Calculated properties

Crystal & Symmetry & Case & Functional & Remark & Isotropic ²⁷Al hyperfine coupling a [MHz] & Axial ²⁷Al hyperfine coupling b (A∥ = a + 2b) [MHz] \\
\hline
wurtzite aluminum nitride & P6$_{3}$mc & iridium-on-aluminum substitution (IrAl), charge +1, spin 1/2, about C1 symmetry, nucleus: Al with 4 N at 1.88 to 1.92 Å, 3.23 Å from the atom with the most spin & r²SCAN on HSE06 geometries & the isotropic part lacks core polarization & 11.7 & 0.96 \\